Ge vacancy in In2GeSe (space group I-42d) was studied in r2SCAN+rVV10 with HSE06 band edges (remark: further charges may be stable), where its transition level above valence band (+2/0) equals 0.36 eV and its transition level below conduction band (+2/0) equals 0.13 eV.
the YScZn$_{2}$Sn$_{2}$(10$\bar{1}$0) surface (space group P6$_{3}$/mmc) (terminated by ZnSn over YSc) was studied in r2SCAN, where its work function equals 4.45 eV.
W at the Nb position (WNb) in monoclinic LaNbO$_{4}$ was studied in DD-RSH-CAM, where its transition level above valence band (+1/0) equals 4.64 eV, its transition level below conduction band (+1/0) equals 1.94 eV, its transition level above valence band (0/-1) equals 6.46 eV and its transition level below conduction band (0/-1) equals 0.13 eV.
The (110) surface of Na4Ga3Ge3O12Br (space group P-43n) (ending in half a plane of Na2O2Br over GaGe, from the bulk band edges) was studied in HSE06, where its ionization energy equals 8.01 eV.
Within r2SCAN+rVV10 with HSE06 band edges, Pr at the K position (PrK) in K$_{3}$Al$_{2}$As$_{3}$ (space group P2$_{1}$/m) (2e site at (0.03, 0.25, 0.15), most favorable growth conditions for the defect) (remark: further charges may be stable) is found to have a formation energy with Fermi level in mid gap of 2.04 eV.
Within HSE06, the Ge–Be complex (GeC–BeC) in C (space group Fd$\bar{3}$m) (remark: at or just beyond a band edge in HSE06) is found to have a transition level above valence band (+1/0) of -0.04 eV and a transition level below conduction band (+1/0) of 5.34 eV.
Within r2SCAN, vacancy-mediated Cl diffusion on the O sublattice in rock-salt MgO (charge state +3) (remark: this method missed its lab check) is found to have a migration barrier (in all three dimensions) of 2.17 eV.
The (100) surface of HfTe4 (space group P4/mcc) (ending in Te over Te and Hf) was studied in r2SCAN+rVV10, where its surface energy equals 0.42 J/m2.
Within r2SCAN, the CaMg$_{2}$Au(100) surface (space group Cmcm) (terminated by CaMg$_{2}$Au over CaMg$_{2}$Au) is found to have a surface energy of 0.87 J/m2.
Within r2SCAN, the W–C complex (WHf–CO) in monoclinic HfO$_{2}$ (remark: C_O–W_Hf(+5) has rearranged away from the named sites; C_O–W_Hf can rearrange into a lower defect) is found to have a metastable transition level above valence band (+6/+5) of 0.74 eV.
Within HSE06, the Nb$_{2}$Ru$_{3}$Ge$_{2}$(10$\bar{1}$4) surface (space group R3m) (terminated by a half-occupied layer of Ru over NbGe, from the bulk band edges) is found to have an electron affinity of 3.57 eV.
Within r2SCAN with HSE06 band edges, a Zn vacancy (VZn) in Zn$_{2}$Si$_{2}$As$_{3}$P (space group C2) (remark: further charges may be stable) is found to have a unpaired electrons (charge -1) of 1 and a unpaired electrons (charge -2) of 0.00.
Interstitial Te (Te$_{i}$) in In$_{2}$TeSe$_{2}$ (space group I4$_{1}$md) was studied in r2SCAN+rVV10 with HSE06 band edges (remark: further charges may be stable), where its emission width at 300 K (electron capture at charge +2) equals 0.50 eV.
CdTc$_{2}$O$_{8}$ (space group P$\bar{3}$m1) was studied in r2SCAN+rVV10, where its volume equals 14.8 Å³/atom.
the Y$_{3}$SbO$_{7}$(011) surface (space group Cmcm) (terminated by O over 2 O, from the bulk band edges) was studied in r2SCAN, where its ionization energy equals 6.42 eV.
Within r2SCAN, a neutral S vacancy (VS) in ullmannite (NiSbS) (S-rich) is found to have a unrelaxed formation energy of 2.47 eV and a change of net moment of 0.0 μB.